Calculated properties

Task: estimate the DD-PBE0 on HSE06 geometries result for Au at a substitutional site (Au_C) in diamond (C) (charge -1, spin 1, about C3v symmetry, nucleus: C with 4 C at 1.50 to 1.57 Å, 2.57 Å from the atom with the most spin, mean of 6 alike).
Answer: ¹³C isotropic hyperfine parameter a_iso -5.72 MHz, ¹³C anisotropic hyperfine parameter b (A∥ = a + 2b) -0.52 MHz and N↑ − N↓ in the atom's Voronoi cell 0.010 electrons

Task: estimate the hybrid DFT (HSE06) result for Ga on Si's site next to Mg on Si's site in 4H-SiC (P63mc) (4H polytype, charge 0, spin 3/2, on the hexagonal site of Si and the quasi-cubic site of Si, about Cs symmetry, nucleus: C with 2 Si at 1.82 Å, 1 Ga at 1.99 Å and 1 Mg at 2.08 Å, with the most spin).
Answer: ¹³C isotropic hyperfine parameter a_iso 14.2 MHz, ¹³C anisotropic hyperfine parameter b (A∥ = a + 2b) 16.3 MHz, N↑ − N↓ in the atom's Voronoi cell 0.551 electrons, s-projected spin magnetization within the atom's PAW sphere 0.016 electrons and p-orbital spin population in the atom's PAW sphere 0.301 electrons

Task: estimate the DD-PBE0 on HSE06 geometries result for C on O's site next to Y on Al's site in alpha-Al2O3 (R-3c) (charge +3, spin 1/2, about C1 symmetry, nucleus: C with 2 O at 1.40 to 1.41 Å, 2 Al at 2.19 to 2.27 Å and 1 Y at 2.31 Å, part of the defect and with the most spin).
Answer: ¹³C isotropic hyperfine parameter a_iso 125 MHz, ¹³C anisotropic hyperfine parameter b (A∥ = a + 2b) 72.4 MHz and N↑ − N↓ in the atom's Voronoi cell 0.628 electrons

Task: estimate the hybrid DFT (HSE06) result for the C–Al complex (C_O–Al_Zr) in monoclinic O2Zr (P21/c) (charge 0, spin 1/2, on the O site with 3 Zr at a mean 2.09 Å, about C1 symmetry, nucleus: C with 1 O at 1.45 Å, 1 Al at 1.95 Å and 2 Zr at 2.22 to 2.78 Å, part of the defect and with the most spin) (remark: this charge is never the stable one).
Answer: ¹³C isotropic hyperfine parameter a_iso 83.9 MHz, ¹³C anisotropic hyperfine parameter b (A∥ = a + 2b) 65.6 MHz, N↑ − N↓ in the atom's Voronoi cell 0.726 electrons, s-projected spin magnetization within the atom's PAW sphere 0.024 electrons and p-orbital spin population in the atom's PAW sphere 0.358 electrons

Task: estimate the PBEsol on HSE06 geometries result for the F–C complex (F_O–C_O) in cubic In2O3 (charge 0, spin 1/2, about C1 symmetry, nucleus: C with 4 In at 2.11 to 2.33 Å, part of the defect and with the most spin) (remark: this charge is never the stable one).
Answer: ¹³C isotropic hyperfine parameter a_iso 48.1 MHz, ¹³C anisotropic hyperfine parameter b (A∥ = a + 2b) 48.3 MHz and N↑ − N↓ in the atom's Voronoi cell 0.611 electrons